{"compound": "orthorhombic GeSiO₄", "space_group": "Cmmm", "method": "DFT-HSE06", "calculated least direct gap [eV]": 5.29, "calculated band gap with spin-orbit coupling [eV]": 5.29}
{"compound": "orthorhombic ZrTl₂O₅", "space_group": "Pnma", "method": "DD-r²SCANH with spin-orbit coupling", "excess of the least direct gap over the band gap by DD-r2SCANH [eV]": 0.19}
{"compound": "K3Hf4Ti8N16", "space_group": "R3m", "method": "DFT-r2SCAN", "density [g/cm³]": 6.24, "energy above competing phases [meV/atom]": 85, "cohesive energy [eV/atom]": 6.17, "states at Fermi level [per eV per atom]": 0.30}
{"compound": "monoclinic TaMgLaSrO₆ (10-1) surface", "space_group": "Pc", "method": "DFT-r2SCAN", "surface energy [J/m²]": 1.43}
{"compound": "Zr4Ti5N10", "space_group": "P-1", "system": "interstitial He", "method": "DFT-r2SCAN", "change of the cell's net moment with one He atom added [μB]": 0.00}
{"compound": "CuGe2", "space_group": "Fm-3m", "method": "DFT-r2SCAN", "bulk modulus [GPa]": 95}
{"compound": "ScClF2", "space_group": "P4/mmm", "method": "HSE06+D3", "formation energy [eV per atom]": -3.57}
{"compound": "orthorhombic Pt₃W (021) surface", "space_group": "Pmmn", "method": "DFT-r2SCAN", "work function [eV]": 5.30}